Calculated properties

1. lithium titanium nitride LiTiN3 (C2/m), element: N: DFT (r2SCAN) mean screening shift of N 1s 1.22 eV